Simulation summary

GaAs (space group F-43m) doped with 6.9×10²⁰ cm⁻³ Mn occupying 3.12% of the Ga sublattice, neutral dopants in a periodic supercell, lattice constants fixed at the undoped r2SCAN values, -43m site symmetry, without SOC / LAK on r2SCAN geometries (remark: not checked against measurements) / share of the conduction band edge on Mn 0.1 % / spin splitting of the conduction band edge (minority minus majority) 0.001 eV
monoclinic ZrO2 in P21/c, Sc–Nb defect pair (ScZr–NbZr), lowest-energy configuration for each charge state / HSE06 (remark: not checked against measurements) / lowest principal value of the elastic dipole (positive if it expands the crystal) (charge 0) -8.0 eV / middle principal value of the elastic dipole (positive if it expands the crystal) (charge 0) -5.7 eV / highest principal value of the elastic dipole (positive if it expands the crystal) (charge 0) -4.5 eV
Si(OH)3–CH3 + OH⁻(aq) (Si–C cleavage, low-k SiCOH cluster model), microsolvated by 4 extra waters, 1 mol/L etchant, associative route / DLPNO-CCSD(T)/CBS//B3LYP-D4 plus ωB97M-V/SMD solvation (remark: this method missed its lab check; the change with temperature is unreliable; B3LYP-D4 and ωB97M-V disagree, so the saddle may be misplaced) / log10 of the Eyring rate per bond in s⁻¹ (80 °C, 1 mol/L of etchant) -7.3
gas-phase oxidative addition Rh(EtCp) + GeH4 → RhH(EtCp)(GeH3) / ωB97X-D3(BJ) (remark: a species has a lower isomer) / Hirshfeld charge on the Rh in the product 0.24 e
RhCl adsorbed on the Rh(211) surface precovered with 3.7 × 10^14 P atoms/cm², surface cell area 1.07 nm² / rev-vdW-DF2 / net Bader charge on the adsorbate -0.25 e / work function change on adsorption 0.00 eV / highest harmonic wavenumber of the adsorbate 232 cm-1
the second transition state in the aqueous cleavage of the Ta-N bond of TaO(OH)2-NHTaO(OH)2 (a cluster model of the oxidised surface of a nitride of Ta) by HCl, 3 further explicit waters, etchant at 1 mol/L, its parts already together, a path on which the metal first binds the new group; at this point: Ta-N breaks and H transfer / B3LYP-D4/C-PCM / Ta-N distance (bond to the leaving group) 3.280 Å / magnitude of the imaginary frequency 32 cm-1
amorphous gallium-zinc oxide (1:1 Ga:Zn), Zn atom (bonded to 4 O; 3.98 Å from the defect) at interstitial H (charge -1; as H on metal; nearest metals Zn at 1.6 Å, Zn at 1.7 Å, Ga at 2.8 Å, Ga at 3.3 Å and Zn at 3.4 Å) / HSE06 on r2SCAN geometries (remark: such values missed their lab check; a learned potential made the glass; usually not the lowest form at this charge; includes a lasting rearrangement of the glass) / quadrupole coupling C_Q of ⁶⁷Zn 15.1 MHz
GaN, layered hexagonal, buckling suppressed by constraint, cation-site dopants Ca (16.7%) and Zr (16.7%), in-plane cell vectors of the wurtzite phase's (0001) plane scaled by +2% biaxial strain, one special quasi-random Ga32Ca8Zr8N48 cell / PBEsol (remark: not checked against measurements) / energy relative to the wurtzite film 224.4 meV per formula unit
As-vacancy defect close to the HfO2-on-GaAs(001) interface (GaAs termination: Ga), interface 1 (HfO2 on the upper cation-terminated (001) face of GaAs), 4.7 Å into GaAs, bonded to 4 Ga / TASK (remark: one site in one model; shallow levels aren't counted; the defect moves or rebonds away from this site) / stable charge with the Fermi level at the VBM of GaAs 1 e / stable charge with the Fermi level at the CBM of GaAs -3 e
amorphous gallium-zinc oxide (1:2 Ga:Zn), O atom (neighbours Zn at 1.87 Å (which has 4 O), Ga at 1.91 Å (3 O), Zn at 2.00 Å (4 O), Zn at 2.14 Å (5 O); 2.58 Å from the defect) at an O vacancy holding one H (charge -1; as H on metal; the missing O was bonded to 1 Ga and 3 Zn; nearest metals Zn at 1.7 Å, Ga at 1.9 Å, Zn at 1.9 Å, Zn at 2.0 Å and Zn at 3.5 Å) / LAK ΔSCF on r2SCAN geometries (remark: not checked against measurements; a learned potential made the glass; it may ionize in a larger cell; metals trap two of the electrons, and in HSE06 such forms are almost never as stable as charge +1; without the cell's charged background, about 0.2 eV higher per unit of positive charge) / core-level O 1s binding-energy shift (relative to its element's mean in the defect-free film) -0.51 eV
tetragonal HfSiO4 in I41/amd, Y–F defect pair (YHf–FO), lowest-energy configuration for each charge state / HSE06 (remark: not checked against measurements) / relaxation volume (charge 0) 8.7 Å³ / slope of the formation energy with tensile biaxial strain in the (001) plane (charge 0) -154 meV/% / slope of the formation energy with tensile strain under uniaxial stress along [100] (charge 0, minimum over orientations) -89 meV/% / slope of the formation energy with tensile strain under uniaxial stress along [100] (charge 0, maximum over orientations) -57 meV/%
a single Zn adatom at an A step (with a square microfacet) of Cu(111) / r2SCAN+rVV10 / distance to the nearest Cu atom (at the step's foot) 2.44 Å / Bader charge (at the step's foot) 0.20 e / magnitude of its Hirshfeld spin moment (at the step's foot) 0.00 μB
wurtzite GaN in P63mc, Li on Ga's site next to Mg on Ga's site, charge -1, C1 but nearly Cs symmetry / PBEsol at r2SCAN's lattice / mean distance from Li to 2 N neighbours (for the defect's Li) 2.002 Å
BN in F-43m, Mg on B's site next to a vacancy of N, in its lowest form at each charge / HSE06 (remark: not checked against measurements) / transition level above valence band (0/-1) 4.62 eV / pressure coefficient of the transition level's height above the valence band (0/-1) 2 meV/GPa / pressure coefficient of the transition level's depth below the conduction band (0/-1) 1 meV/GPa
cubic ordered ZnSe0.25S0.75 in P-43m, Mo-on-Zn substitution (MoZn), chemically ordered alloy / HSE06 / zero phonon line (hole capture at charge 0) 1.77 eV / relaxation energy (hole capture at charge 0) 0.35 eV / mean phonon energy (hole capture at charge 0) 31 meV / lower bound on the Huang Rhys factor (hole capture at charge 0) 11.2 / classical barrier to nonradiative capture (hole capture at charge 0) 1.44 eV / emission peak if radiative (hole capture at charge 0) 1.42 eV
pristine Co(0001), C atom (bonded to 3 H and C; one of 3 alike) of intact adsorbed GaEt3, adsorption density 1.19 nm⁻² / PBEsol ΔSCF on r2SCAN+rVV10 geometries (remark: not checked against measurements; at best metastable, as a reacted form is lower) / core-level C 1s binding-energy shift (relative to C bonded to 3 H and C in gaseous GaEt3, after adding the adsorbate-free surface's work function) -1.08 eV
anatase-phase TiO2 in which 2 Y and 1 Mo replace Ti atoms in a cell of 16 formula units, space group P1, fully optimized lattice, most stable atomic arrangement found, axes referred to ideal anatase with a ≤ b / PBEsol on r2SCAN+rVV10 geometries (remark: not checked against measurements) / mean Born effective charge of Ti along a 6.24 e / mean Born effective charge of Ti along b 6.14 e / mean Born effective charge of Ti along c 5.30 e / mean Born effective charge of Mo along a 7.57 e / mean Born effective charge of Mo along b 6.73 e / mean Born effective charge of Mo along c 7.17 e
Ge-I, Si–N defect pair (SiGe–NGe), lowest-energy configuration for each charge state / HSE06 / lowest principal value of the elastic dipole (positive if it expands the crystal) (charge +1, Fermi level at the valence band top) -14.6 eV / middle principal value of the elastic dipole (positive if it expands the crystal) (charge +1, Fermi level at the valence band top) -12.8 eV / highest principal value of the elastic dipole (positive if it expands the crystal) (charge +1, Fermi level at the valence band top) -12.8 eV
C-type La2O3, S-on-O substitution (SO) / HSE06 / distance from the S atom to its nearest neighbour, La (charge -1) 2.66 Å / displacement of the S atom from the lattice site (charge -1) 0.48 Å
clean Si(001)-2×1, band of the Si-As stretch of AsH2 bonded to Si (mixed with the motion of the slab's own bonds; one mode per cell) at the reacting site after the step AsH3(g) → AsH2* + H* (at the two atoms of one dimer (bare Si and bare Sn)), 2.4 nm² cell / r2SCAN+rVV10 (remark: the product may have lower forms) / mean length of the stretching bonds 2.380 Å / Cartesian force constant between the bond's two atoms (along the bond) 8.2 eV/Å²
gas-phase dissociative ionization e⁻ + SbCl2(OiPr) → SbCl2⁺ + OiPr + 2 e⁻ / CCSD(T)//ωB97X-D3(BJ) (remark: not checked against measurements) / thermochemical threshold energy at 0 K 11.62 eV
clean β-Si3N4(0001) slab, C atom (in C2H6N; bonded to 3 H and N; 2.3 Å above the adsorbate-free surface's top heavy atom) of reacted Ti(NMe2)4 (split into C6H18N3Ti (on N and Si) and C2H6N (on Si)), adsorption density 0.67 nm⁻² / PBEsol ΔSCF on r2SCAN+rVV10 geometries (remark: not checked against measurements; the surface is metastable, as it has a lower form; other products may be lower) / core-level C 1s binding-energy shift (relative to C bonded to 3 H and N in gaseous Ti(NMe2)4, a mean over 8 such atoms) 0.19 eV
amorphous InGaZnO_x (In/Ga/Zn molar ratio 3/2/1), Zn atom (bonded to 4 O; 3.90 Å from the defect) at interstitial H (charge -1; as a hydroxyl; nearest metals Ga at 2.4 Å, In at 2.7 Å, Ga at 2.8 Å, Ga at 3.0 Å and Ga at 3.0 Å) / LAK on r2SCAN geometries (remark: such values missed their lab check; a learned potential made the glass; metals trap two of the electrons, and in HSE06 such forms are almost never as stable as charge +1) / quadrupole coupling C_Q of ⁶⁷Zn -23.4 MHz
W substituting for Ni at the (011) twin boundary in MnP-type NiSi, substituting for Ni 2.7 Å from the boundary plane, one solute atom per 0.66 nm² / r2SCAN (remark: not checked against measurements) / segregation energy from a substitutional site in bulk NiSi (negative if bound) -0.16 eV